Simulation summary

With r2SCAN meta-GGA, we obtain for Pt<sub>2</sub>PdV (I4/mmm) a spectral width of the indefinite-permittivity range of 0.00 eV and an avg. Im ε<sub>inter</sub> for λ from 800 to 2500 nm of 57.

With r2SCAN meta-GGA, we obtain for YMg3Cu (Cmmm) a spectral width of the indefinite-permittivity range of 0.00 eV and an avg. Im ε<sub>inter</sub> for λ from 800 to 2500 nm of 47.

With r2SCAN meta-GGA, we obtain for ZnCuPt (Imm2) a spectral width of the indefinite-permittivity range of 0.00 eV and an avg. Im ε<sub>inter</sub> for λ from 800 to 2500 nm of 19.

Calculations on Rh2AgGa2 (P4/mbm) with r2SCAN meta-GGA yield a spectral width of the indefinite-permittivity range of 0.00 eV and an avg. Im ε<sub>inter</sub> for λ from 800 to 2500 nm of 33.

With r2SCAN meta-GGA, we obtain for YMg7Zn5 (Imm2) a spectral width of the indefinite-permittivity range of 0.00 eV and an avg. Im ε<sub>inter</sub> for λ from 800 to 2500 nm of 61.

With r2SCAN meta-GGA, we obtain for Hg<sub>3</sub>Sr (P6<sub>3</sub>/mmc) a spectral width of the indefinite-permittivity range of 0.00 eV and an avg. Im ε<sub>inter</sub> for λ from 800 to 2500 nm of 28.

Calculations on Y<sub>6</sub>CN<sub>2</sub>S<sub>3</sub> (C2/m) with r2SCAN meta-GGA yield a spectral width of the indefinite-permittivity range of 0.00 eV and an avg. Im ε<sub>inter</sub> for λ from 800 to 2500 nm of 0.99.

With r2SCAN meta-GGA, we obtain for YAsS (I4/mmm) a spectral width of the indefinite-permittivity range of 1.90 eV and an avg. Im ε<sub>inter</sub> for λ from 800 to 2500 nm of 5.3.

Calculations on RhCu (R-3m) with r2SCAN meta-GGA yield a spectral width of the indefinite-permittivity range of 0.00 eV and an avg. Im ε<sub>inter</sub> for λ from 800 to 2500 nm of 49.

Calculations on InMn<sub>4</sub>Zr<sub>5</sub> (P4/mmm) with r2SCAN meta-GGA yield a spectral width of the indefinite-permittivity range of 0.00 eV and an avg. Im ε<sub>inter</sub> for λ from 800 to 2500 nm of 43.

Calculations on Sc<sub>4</sub>SeS<sub>2</sub> (R-3m) with r2SCAN meta-GGA yield a spectral width of the indefinite-permittivity range of 0.00 eV and an avg. Im ε<sub>inter</sub> for λ from 800 to 2500 nm of 42.

Calculations on Mo<sub>5</sub>Ta<sub>7</sub> (Cmmm) with r2SCAN meta-GGA yield a spectral width of the indefinite-permittivity range of 0.00 eV and an avg. Im ε<sub>inter</sub> for λ from 800 to 2500 nm of 32.